According to r2SCAN+rVV10, C$_2$H$_6$ on a fluorinated rutile SnO$_2$(110) slab with 4.7 terminal and 4.7 bridging F per square nanometre (non-dissociative adsorption, θ = 0.78 nm⁻²) has a shortest adsorbate-surface H(ads)···Sn(surf) contact (non-bonded) of 3.35 Å, a largest adsorption-induced change in C-H bond length of 0.003 Å and a largest Δd(C-C) on adsorption of 0.000 Å.